Computed values

We ran r²SCAN on GaBaPO (space group P3m1) and found that its r2SCAN-calculated gap in the absence of spin-orbit effects is 1.98 eV.

We ran r2SCAN shifted to the HSE06 gap on NaTiO5As (space group P2_1/c) and found that its static index of refraction (electronic only) is 1.91, its optical permittivity ε_opt is 3.64, its index of refraction n for 589 nm light is 1.95, its static electronic birefringence is 0.209, its optical birefringence at 589 nm is 0.234 and its V-number is 28.